Simulation summary

crystal; system; functional; remark; result
S substituting for Al at the Σ3 (112)[1-10] symmetric tilt grain boundary in CsCl-type NiAl; 1.24 solute atoms per nm²; r²SCAN; -; "nearest-neighbor S-Ni distance (shortest) 2.21 angstrom; nearest-neighbor S-Al distance (shortest) 2.62 angstrom; additional expansion perpendicular to the boundary plane vs. the clean boundary -0.01 angstrom"
B- and P-doped silica glass with B:P:Si = 3:2:14 (simulated as Si28B6P4O75); reaction P-O + HF → P-F + H-O of one molecule with one P-O bond, at a representative 1.56 Å P–O bond, attacked P coordinated by 4 O, leaving O by 1 P and 1 Si, P–O–Si angle 151°; r²SCAN+rVV10; "this method missed its lab check on reaction energies; the glass is a bond-switching model"; energy change on reaction, starting from the free gas and the gas-free glass (negative when favoured) -0.44 eV
amorphous SiO2 with 4.1 OH per nm²; loss peak (mostly the O-H stretch of hydrogen-bonded OH bonded to Si) in the infrared difference spectrum (after less before, reacting groups only, field normal to the surface, 20 cm-1 line width) of the step O-H* + Si(nPr)(OMe)3 → O-Si(nPr)(OMe)2* + MeOH, 1.5 nm² cell; r²SCAN+rVV10; "not checked against measurements; one small patch, and a learned potential made the glass; the product may have lower forms"; loss of infrared intensity per cell, expressed as that of a single line of equal height 12 km/mol
reaction of adsorbed cyclo[C(CHCH3)CHCHCHCH] with adsorbed O to adsorbed cyclo[C(CHCH2)CHCHCHCH] and OH on Mo(110); -; harmonic transition-state theory on rev-vdW-DF2; this method missed its lab check on barriers; "log10 of the site-normalized forward rate constant in s⁻¹ at unit coverages, 200 °C 2.3; log10 of the site-normalized forward rate constant in s⁻¹ at unit coverages, 300 °C 4.1; log10 of the site-normalized forward rate constant in s⁻¹ at unit coverages, 400 °C 5.4; log10 kb (s⁻¹ per site, unit coverages) at 300 °C 7.3"
zinc-blende-type GaN alloyed with Hf, with cation-site fractions of 12.5% Hf and 4.17% compensating vacancies; no applied stress, one SQS realization with cell contents Ga40Hf6N48; LDA; not checked against measurements; energy difference from the wurtzite phase, E − E_wurtzite 40.5 meV per formula unit
reduced-density amorphous InGaZnO4 (ρ = 5.53 g cm⁻³); "Zn atom (bonded to 3 O and 1 H; to 4 O without the defect; 1.74 Å from the defect) at interstitial H (charge -1; as H on metal; nearest metals Zn at 1.6 Å, Zn at 1.7 Å, In at 2.3 Å, Ga at 3.3 Å and Zn at 3.5 Å)"; r²SCAN; "such values missed their lab check; a learned potential made the glass; usually not the lowest form at this charge"; "⁶⁷Zn quadrupolar coupling constant C_Q 37.6 MHz; quadrupolar asymmetry 0.14"
Si4O5N2 on Si(001); "O atom (bonded to 2 Si at 1.63 to 1.65 Å with an angle of 120°; 5.2 Å from the defect's centre; 1.9 Å into the Si from the interface) at interstitial H (charge 0; spin moment 1 μB; 0.4 Å into the Si from the interface) in a stack"; r²SCAN ΔSCF on HSE06 geometries; "atoms' shifts narrowly missed their lab check; one small model of the interface; the mean of any spin-split line; includes this model's interface dipole"; ΔEB(O 1s) referenced to the average line position inside the a-Si4O5N2 layer without the defect -1.41 eV
anti-NiAs-type RhB; r2SCAN-relaxed structure; r²SCAN + SOC; -; "(ρ₀λ)_a, constant mean free path 22.7 ×10⁻¹⁶ Ω m²; product of bulk resistivity and electron mean free path for current along c, with constant mean free path 13.3 ×10⁻¹⁶ Ω m²; ρλ product (constant mean free path, from the direction-averaged conductivity) 18.4 ×10⁻¹⁶ Ω m²"
the gas-phase dissociation HfCl2(OMe)2⁺ → HfCl(OMe)2 + Cl⁺; -; ωB97M-V//ωB97X-D3(BJ); not checked against measurements; D(0 K) 8.27 eV
NH3 adsorbed on the amorphous Ta2O5 surface carrying 4.7 OH per square nanometre; 0.79 intact molecules per nm²; ωB97M-V//r²SCAN+rVV10; "not checked against measurements; one small patch, and a learned potential made the glass; the surface is metastable, as it has a lower form"; adsorption energy (negative if bound) -1.13 eV
gaseous MoO2(SiH3)I; -; ωB97X-D3(BJ); a species has a lower, rearranged form; net dipole moment 2.09 D
complex formation equilibrium [Ru(H2O)6]³⁺ + C4H5NO4²⁻ ⇄ [Ru(C4H5NO4)(H2O)3]⁺ + 3 H2O in aqueous medium; ligand, in any protonation state: L-aspartate; PBE0-D3(BJ)/SMD//B3LYP-D4 with 12 explicit outer waters; "the same calculation in ωB97M-V/SMD missed its lab check; the method's mean absolute error on like measurements is 2.2 log units"; log10 K_assoc at T = 25 °C 23.5